I adatom on Co-precovered, Si-terminated CoSi₂(111) (5.4 Co/nm²), 1.12 nm² cell
functional: rev-vdW-DF2
shortest I–Co bond length between adsorbate and surface: 2.69 Å